Computed values

Q: What does HSE06 on r²SCAN geometries give for an O atom (bonded to 1 In, 1 Ga and 1 Zn at 1.85 to 2.01 Å) in amorphous InGaZnO4 (defect-free, quenched sample 1) (remark: such values missed their lab check; a learned potential made the glass)?
A: The quadrupole coupling C_Q of ¹⁷O is 5.44 MHz.

Task: estimate the r²SCAN+rVV10 result for the etch step (*Si)(*SiF)2SiF + MeOH(g) → (*Si)(*SiF)2Si(OCH3) + HF(g) (MeOH replacing F) on fluorine-terminated silicon (110) with one Si-F bond per top-layer atom (computational cell spanning 1.25 nm² in the surface plane) (remark: its k-points omit Γ, so the gap may be too wide).
Answer: lowest unoccupied level of the slab (after the step, with any gaseous product gone, relative to vacuum) -4.55 eV

Q: What does ωB97X-D3(BJ) give for the gas-phase reaction HF + Si(OH)(OSiH3)3 → H2O + SiF(OSiH3)3 (second reactant: a molecular model of a lone silanol; surface modeled: silica)?
A: The H-F distance (reacting bond in the first reactant) is 0.93 Å, the H-F Mayer bond order (reacting bond in the first reactant) is 0.97, the Si-O distance (reacting bond in the second reactant) is 1.63 Å, the Si-O Mayer bond order (reacting bond in the second reactant) is 1.34 and the Hirshfeld charge on the Si at the reaction site in the second reactant is 0.61 e.

Q: What does RPBE//rev-vdW-DF2 give for fluorine loss from adsorbed SiFI2 (SiFI2* → SiI2* + F*) on the Si/Ti-terminated C54-TiSi2(131) slab with bulk axes a < b < c (remark: the barrier may be far too high, as the path may not begin at the reactant's lowest pose; further bonds break past the saddle)?
A: The activation barrier from the adsorbed reactant is 0.40 eV.